r2SCAN-D4//ωB97X-D3(BJ) run on the gas-phase dissociative ionization e⁻ + Ti(OEt) → Ti + OEt⁺ (rearranged) + 2 e⁻ (remark: not checked against measurements; a ground state's spin is unsure) finished: 0 K thermochemical threshold energy = 10.95 eV
ωB97M-V//ωB97X-D3(BJ) run on gas-phase negative ion formation via e⁻ + PH2F → PHF + H⁻ (remark: not checked against measurements) finished: 0 K thermochemical threshold energy = 2.56 eV
r2SCAN-D4//ωB97X-D3(BJ) run on the gas-phase dissociative ionization e⁻ + Ru(MeCp)(dmpd) → Ru(dmpd)⁺ + MeCp + 2 e⁻, dmpd: 2,4-dimethylpentadienyl (remark: not checked against measurements) finished: 0 K thermochemical threshold energy = 10.71 eV
B2GP-PLYP-D3(BJ)//ωB97X-D3(BJ) run on the gas-phase dissociative electron attachment e⁻ + GeF4(OMe2) → GeF3(OMe2)⁻ (as loosely held pieces) + F (remark: not checked against measurements) finished: 0 K thermochemical threshold energy = 1.71 eV
ωB97M-V//ωB97X-D3(BJ) run on H⁺ fragment ion production via e⁻ + InH3(NH3) → InH2(NH3) + H⁺ + 2e⁻ in the gas phase (remark: not checked against measurements) finished: 0 K thermochemical threshold energy = 16.65 eV
r2SCAN-D4//ωB97X-D3(BJ) run on gas-phase dissociative ionization e⁻ + AlMe3(NMe3) → AlMe2(NMe3) + CH3⁺ + 2 e⁻ (remark: not checked against measurements) finished: 0 K thermochemical threshold energy = 13.54 eV
PBE0-D3(BJ)//ωB97X-D3(BJ) run on gas-phase dissociative electron attachment e⁻ + Mg(NH2)(OiPr) → Mg(NH2) + OiPr⁻ (remark: not checked against measurements) finished: 0 K thermochemical threshold energy = 2.26 eV
r2SCAN-D4//ωB97X-D3(BJ) run on reaction RuBr2(CO)(g) + e⁻ → RuBr2(g) + CO⁺(g) + 2e⁻ (remark: not checked against measurements) finished: 0 K thermochemical threshold energy = 15.63 eV
ωB97M-V//ωB97X-D3(BJ) run on the gas-phase dissociative ionization e⁻ + TaMeCl3 → TaMeCl2 + Cl⁺ + 2 e⁻ (remark: not checked against measurements; a ground state's spin is unsure) finished: 0 K thermochemical threshold energy = 17.63 eV
PBE0-D3(BJ)//ωB97X-D3(BJ) run on gas-phase dissociative electron attachment e⁻ + SbMe2(SMe) → SbMe2⁻ + SMe (remark: not checked against measurements) finished: 0 K thermochemical threshold energy = 1.74 eV
CCSD(T)//ωB97X-D3(BJ) run on gas-phase dissociative ionization e⁻ + IrCp → Ir⁺ + Cp + 2 e⁻ (remark: not checked against measurements; a large triples correction; includes a large, rough spin-orbit shift; a ground state's spin is unsure) finished: 0 K thermochemical threshold energy = 11.70 eV
B2GP-PLYP-D3(BJ)//ωB97X-D3(BJ) run on gas-phase dissociative ionization e⁻ + SeHMe → SeH⁺ + CH3 + 2 e⁻ (remark: not checked against measurements) finished: 0 K thermochemical threshold energy = 12.29 eV
B2GP-PLYP-D3(BJ)//ωB97X-D3(BJ) run on the gas-phase dissociative electron attachment e⁻ + Si2H5(NiPr2) → SiH3SiHN(CH(CH3)2)2 + H⁻, parent molecule: (diisopropylamino)disilane (remark: not checked against measurements) finished: 0 K thermochemical threshold energy = 3.02 eV
ωB97M-V//ωB97X-D3(BJ) run on gas-phase ion-pair formation e⁻ + Ir(EtCp)(C2H4)2 → Ir(C2H4)2⁺ + EtCp⁻ + e⁻ (remark: not checked against measurements; a ground state's spin is unsure) finished: 0 K thermochemical threshold energy = 9.71 eV
B2GP-PLYP-D3(BJ)//ωB97X-D3(BJ) run on gas-phase dissociative electron attachment e⁻ + Hdmap → (CH3)2NCH2CHCH3 + OH⁻, parent molecule: 1-dimethylamino-2-propanol (remark: not checked against measurements) finished: 0 K thermochemical threshold energy = 2.29 eV
PBE0-D3(BJ)//ωB97X-D3(BJ) run on gas-phase dissociative ionization e⁻ + PhCOOH → C7H5O2⁺ (SMILES [O]C(=O)c1ccccc1) (rearranged) + H + 2 e⁻, parent molecule: benzoic acid finished: 0 K thermochemical threshold energy = 12.01 eV